{"compound": "rhombohedral BiI3", "space_group": "No. 148", "system": "free holes", "method": "r2SCAN+SOC", "Seebeck coefficient S at T = 900 K and doping concentration 1e+18 cm⁻³ [μV/K]": 759, "Seebeck coefficient S at T = 900 K and doping concentration 1e+19 cm⁻³ [μV/K]": 569, "Seebeck coefficient S at T = 900 K and doping concentration 1e+20 cm⁻³ [μV/K]": 371, "Seebeck coefficient S at T = 900 K and doping concentration 1e+21 cm⁻³ [μV/K]": 174}
{"compound": "Sb2TeS2", "space_group": "R3m", "system": "holes", "method": "r2SCAN+SOC", "remark": "The undoped crystal's own electrons and holes change the coefficient by 10 μV/K or more up to 10¹⁸ per cm³ at 600 K and up to 10¹⁹ at 900 K, and the second set's often at heavier doping and lower temperature too. Those values hang on the gap, and on giving electrons and holes the same relaxation time. r2SCAN usually makes a gap too narrow. HSE06 gives these bands a gap of 0.70 eV", "Seebeck coefficient S at T = 900 K and doping concentration 1e+18 cm⁻³ [μV/K]": 107, "Seebeck coefficient S at T = 900 K and doping concentration 1e+19 cm⁻³ [μV/K]": 346, "Seebeck coefficient S at T = 900 K and doping concentration 1e+20 cm⁻³ [μV/K]": 329, "Seebeck coefficient S at T = 900 K and doping concentration 1e+21 cm⁻³ [μV/K]": 155}
{"compound": "Ca4BiSbS", "space_group": "I4mm", "system": "electrons", "method": "r2SCAN+SOC", "remark": "The undoped crystal's own electrons and holes change the coefficient by 10 μV/K or more up to 10¹⁸ per cm³ at 900 K, and the second set's often at heavier doping and lower temperature too. Those values hang on the gap, and on giving electrons and holes the same relaxation time. r2SCAN usually makes a gap too narrow. HSE06 gives these bands a gap of 1.03 eV", "Seebeck coefficient S at T = 900 K and doping concentration 1e+18 cm⁻³ [μV/K]": -504, "Seebeck coefficient S at T = 900 K and doping concentration 1e+19 cm⁻³ [μV/K]": -436, "Seebeck coefficient S at T = 900 K and doping concentration 1e+20 cm⁻³ [μV/K]": -255, "Seebeck coefficient S at T = 900 K and doping concentration 1e+21 cm⁻³ [μV/K]": -108}
{"compound": "BiP3O9", "space_group": "P21/c", "system": "holes", "method": "r2SCAN+SOC", "Seebeck coefficient S at T = 900 K and doping concentration 1e+18 cm⁻³ [μV/K]": 736, "Seebeck coefficient S at T = 900 K and doping concentration 1e+19 cm⁻³ [μV/K]": 538, "Seebeck coefficient S at T = 900 K and doping concentration 1e+20 cm⁻³ [μV/K]": 340, "Seebeck coefficient S at T = 900 K and doping concentration 1e+21 cm⁻³ [μV/K]": 146}
{"compound": "CaAl2Si2-type Cd2BaAs2", "system": "free holes", "method": "r2SCAN+SOC", "remark": "The undoped crystal's own electrons and holes change the coefficient by 10 μV/K or more up to 10¹⁹ per cm³ at 900 K, and the second set's often at heavier doping and lower temperature too. Those values hang on the gap, and on giving electrons and holes the same relaxation time. r2SCAN usually makes a gap too narrow. HSE06 gives these bands a gap of 0.88 eV", "Seebeck coefficient S at T = 900 K and doping concentration 1e+18 cm⁻³ [μV/K]": 129, "Seebeck coefficient S at T = 900 K and doping concentration 1e+19 cm⁻³ [μV/K]": 402, "Seebeck coefficient S at T = 900 K and doping concentration 1e+20 cm⁻³ [μV/K]": 234, "Seebeck coefficient S at T = 900 K and doping concentration 1e+21 cm⁻³ [μV/K]": 106}
{"compound": "orthorhombic ordered Hg0.25Zn0.75S", "space_group": "No. 31", "system": "free holes", "method": "HSE06+SOC", "Seebeck coefficient S at T = 900 K and doping concentration 1e+18 cm⁻³ [μV/K]": 710, "Seebeck coefficient S at T = 900 K and doping concentration 1e+19 cm⁻³ [μV/K]": 512, "Seebeck coefficient S at T = 900 K and doping concentration 1e+20 cm⁻³ [μV/K]": 318, "Seebeck coefficient S at T = 900 K and doping concentration 1e+21 cm⁻³ [μV/K]": 147}
{"compound": "Mg3Se2S", "space_group": "Immm", "system": "electrons", "method": "r2SCAN+SOC", "Seebeck coefficient S at T = 900 K and doping concentration 1e+18 cm⁻³ [μV/K]": -590, "Seebeck coefficient S at T = 900 K and doping concentration 1e+19 cm⁻³ [μV/K]": -392, "Seebeck coefficient S at T = 900 K and doping concentration 1e+20 cm⁻³ [μV/K]": -203, "Seebeck coefficient S at T = 900 K and doping concentration 1e+21 cm⁻³ [μV/K]": -64}
{"compound": "orthorhombic ScZnAg2F7", "space_group": "No. 44", "system": "conduction electrons", "method": "HSE06+SOC", "Seebeck coefficient S at T = 900 K and doping concentration 1e+18 cm⁻³ [μV/K]": -568, "Seebeck coefficient S at T = 900 K and doping concentration 1e+19 cm⁻³ [μV/K]": -371, "Seebeck coefficient S at T = 900 K and doping concentration 1e+20 cm⁻³ [μV/K]": -184}
{"compound": "YWN3", "space_group": "C2/c", "system": "electrons", "method": "HSE06+SOC", "Seebeck coefficient S at T = 900 K and doping concentration 1e+18 cm⁻³ [μV/K]": -786, "Seebeck coefficient S at T = 900 K and doping concentration 1e+19 cm⁻³ [μV/K]": -588, "Seebeck coefficient S at T = 900 K and doping concentration 1e+20 cm⁻³ [μV/K]": -390, "Seebeck coefficient S at T = 900 K and doping concentration 1e+21 cm⁻³ [μV/K]": -194}
{"compound": "cubic Zn4B6O12Te", "space_group": "No. 217", "system": "free holes", "method": "HSE06+SOC", "remark": "The holes are so heavy that they may hop rather than move in bands, which the calculation assumes", "Seebeck coefficient S at T = 900 K and doping concentration 1e+18 cm⁻³ [μV/K]": 831, "Seebeck coefficient S at T = 900 K and doping concentration 1e+19 cm⁻³ [μV/K]": 633, "Seebeck coefficient S at T = 900 K and doping concentration 1e+20 cm⁻³ [μV/K]": 434, "Seebeck coefficient S at T = 900 K and doping concentration 1e+21 cm⁻³ [μV/K]": 232}
{"compound": "tetragonal Au2SrF12", "space_group": "No. 115", "system": "free holes", "method": "HSE06+SOC", "remark": "The holes are so heavy that they may hop rather than move in bands, which the calculation assumes", "Seebeck coefficient S at T = 900 K and doping concentration 1e+18 cm⁻³ [μV/K]": 814, "Seebeck coefficient S at T = 900 K and doping concentration 1e+19 cm⁻³ [μV/K]": 616, "Seebeck coefficient S at T = 900 K and doping concentration 1e+20 cm⁻³ [μV/K]": 417, "Seebeck coefficient S at T = 900 K and doping concentration 1e+21 cm⁻³ [μV/K]": 219}
{"compound": "tetragonal PdB2O4", "space_group": "No. 122", "system": "free holes", "method": "HSE06+SOC", "Seebeck coefficient S at T = 900 K and doping concentration 1e+18 cm⁻³ [μV/K]": 779, "Seebeck coefficient S at T = 900 K and doping concentration 1e+19 cm⁻³ [μV/K]": 580, "Seebeck coefficient S at T = 900 K and doping concentration 1e+20 cm⁻³ [μV/K]": 382, "Seebeck coefficient S at T = 900 K and doping concentration 1e+21 cm⁻³ [μV/K]": 184}
{"compound": "rhombohedral BaMgS2O8", "space_group": "No. 148", "system": "free holes", "method": "HSE06+SOC", "remark": "The holes are so heavy that they may hop rather than move in bands, which the calculation assumes", "Seebeck coefficient S at T = 900 K and doping concentration 1e+18 cm⁻³ [μV/K]": 871, "Seebeck coefficient S at T = 900 K and doping concentration 1e+19 cm⁻³ [μV/K]": 672, "Seebeck coefficient S at T = 900 K and doping concentration 1e+20 cm⁻³ [μV/K]": 474, "Seebeck coefficient S at T = 900 K and doping concentration 1e+21 cm⁻³ [μV/K]": 278}
{"compound": "PtF4", "space_group": "Fdd2", "system": "holes", "method": "r2SCAN+SOC", "remark": "The undoped crystal's own electrons and holes change the coefficient by 10 μV/K or more up to 10¹⁸ per cm³ at 900 K, and the second set's often at heavier doping and lower temperature too. Those values hang on the gap, and on giving electrons and holes the same relaxation time. r2SCAN usually makes a gap too narrow. HSE06 gives these bands a gap of 3.33 eV; The holes are so heavy that they may hop rather than move in bands, which the calculation assumes", "Seebeck coefficient S at T = 900 K and doping concentration 1e+18 cm⁻³ [μV/K]": 842, "Seebeck coefficient S at T = 900 K and doping concentration 1e+19 cm⁻³ [μV/K]": 676, "Seebeck coefficient S at T = 900 K and doping concentration 1e+20 cm⁻³ [μV/K]": 477, "Seebeck coefficient S at T = 900 K and doping concentration 1e+21 cm⁻³ [μV/K]": 278}
{"compound": "A-type Y2O3", "space_group": "P-3m1", "system": "electrons", "method": "HSE06+SOC", "Seebeck coefficient S at T = 900 K and doping concentration 1e+18 cm⁻³ [μV/K]": -710, "Seebeck coefficient S at T = 900 K and doping concentration 1e+19 cm⁻³ [μV/K]": -513, "Seebeck coefficient S at T = 900 K and doping concentration 1e+20 cm⁻³ [μV/K]": -321, "Seebeck coefficient S at T = 900 K and doping concentration 1e+21 cm⁻³ [μV/K]": -171}
{"compound": "SrSn2As2", "space_group": "R-3m", "system": "holes", "method": "HSE06+SOC", "Seebeck coefficient S at T = 900 K and doping concentration 1e+18 cm⁻³ [μV/K]": -78, "Seebeck coefficient S at T = 900 K and doping concentration 1e+19 cm⁻³ [μV/K]": -56, "Seebeck coefficient S at T = 900 K and doping concentration 1e+20 cm⁻³ [μV/K]": 101}
{"compound": "orthorhombic Al2Ca2O5", "space_group": "No. 69", "system": "conduction electrons", "method": "HSE06+SOC", "Seebeck coefficient S at T = 900 K and doping concentration 1e+18 cm⁻³ [μV/K]": -539, "Seebeck coefficient S at T = 900 K and doping concentration 1e+19 cm⁻³ [μV/K]": -343, "Seebeck coefficient S at T = 900 K and doping concentration 1e+20 cm⁻³ [μV/K]": -160}
{"compound": "zinc-blende GaP", "system": "conduction electrons", "method": "r2SCAN+SOC", "Seebeck coefficient S at T = 900 K and doping concentration 1e+18 cm⁻³ [μV/K]": -694, "Seebeck coefficient S at T = 900 K and doping concentration 1e+19 cm⁻³ [μV/K]": -496, "Seebeck coefficient S at T = 900 K and doping concentration 1e+20 cm⁻³ [μV/K]": -304, "Seebeck coefficient S at T = 900 K and doping concentration 1e+21 cm⁻³ [μV/K]": -147}
{"compound": "Ba6Y2W3O18", "space_group": "R-3m", "system": "holes", "method": "r2SCAN+SOC", "Seebeck coefficient S at T = 900 K and doping concentration 1e+18 cm⁻³ [μV/K]": 862, "Seebeck coefficient S at T = 900 K and doping concentration 1e+19 cm⁻³ [μV/K]": 664, "Seebeck coefficient S at T = 900 K and doping concentration 1e+20 cm⁻³ [μV/K]": 465, "Seebeck coefficient S at T = 900 K and doping concentration 1e+21 cm⁻³ [μV/K]": 266}
{"compound": "CuScTe2", "space_group": "C2/m", "system": "holes", "method": "HSE06+SOC", "Seebeck coefficient S at T = 900 K and doping concentration 1e+18 cm⁻³ [μV/K]": 141, "Seebeck coefficient S at T = 900 K and doping concentration 1e+19 cm⁻³ [μV/K]": 274, "Seebeck coefficient S at T = 900 K and doping concentration 1e+20 cm⁻³ [μV/K]": 174}
{"compound": "tetragonal ordered Ge0.25Si0.75", "space_group": "No. 115", "system": "conduction electrons", "method": "r2SCAN+SOC", "remark": "The undoped crystal's own electrons and holes change the coefficient by 10 μV/K or more up to 10¹⁸ per cm³ at 600 K and up to 10¹⁹ at 900 K, and the second set's often at heavier doping and lower temperature too. Those values hang on the gap, and on giving electrons and holes the same relaxation time. r2SCAN usually makes a gap too narrow. HSE06 gives these bands a gap of 0.89 eV", "Seebeck coefficient S at T = 900 K and doping concentration 1e+18 cm⁻³ [μV/K]": -30, "Seebeck coefficient S at T = 900 K and doping concentration 1e+19 cm⁻³ [μV/K]": -348, "Seebeck coefficient S at T = 900 K and doping concentration 1e+20 cm⁻³ [μV/K]": -235, "Seebeck coefficient S at T = 900 K and doping concentration 1e+21 cm⁻³ [μV/K]": -108}
{"compound": "rhombohedral AlAuS2", "space_group": "No. 166", "system": "free holes", "method": "HSE06+SOC", "Seebeck coefficient S at T = 900 K and doping concentration 1e+18 cm⁻³ [μV/K]": 800, "Seebeck coefficient S at T = 900 K and doping concentration 1e+19 cm⁻³ [μV/K]": 602, "Seebeck coefficient S at T = 900 K and doping concentration 1e+20 cm⁻³ [μV/K]": 406, "Seebeck coefficient S at T = 900 K and doping concentration 1e+21 cm⁻³ [μV/K]": 221}
{"compound": "tetragonal HgTl2GeTe4", "space_group": "No. 121", "system": "conduction electrons", "method": "r2SCAN+SOC", "remark": "The undoped crystal's own electrons and holes change the coefficient by 10 μV/K or more up to 10¹⁸ per cm³ at 300 K, up to 10¹⁹ at 600 K and up to 10²⁰ at 900 K, and the second set's often at heavier doping and lower temperature too. Those values hang on the gap, and on giving electrons and holes the same relaxation time. r2SCAN usually makes a gap too narrow. HSE06 gives these bands a gap of 0.32 eV", "Seebeck coefficient S at T = 900 K and doping concentration 1e+18 cm⁻³ [μV/K]": -133, "Seebeck coefficient S at T = 900 K and doping concentration 1e+19 cm⁻³ [μV/K]": -151, "Seebeck coefficient S at T = 900 K and doping concentration 1e+20 cm⁻³ [μV/K]": -170, "Seebeck coefficient S at T = 900 K and doping concentration 1e+21 cm⁻³ [μV/K]": -79}
{"compound": "layered RhLiO2", "system": "free holes", "method": "r2SCAN+SOC", "Seebeck coefficient S at T = 900 K and doping concentration 1e+18 cm⁻³ [μV/K]": 896, "Seebeck coefficient S at T = 900 K and doping concentration 1e+19 cm⁻³ [μV/K]": 700, "Seebeck coefficient S at T = 900 K and doping concentration 1e+20 cm⁻³ [μV/K]": 502, "Seebeck coefficient S at T = 900 K and doping concentration 1e+21 cm⁻³ [μV/K]": 304}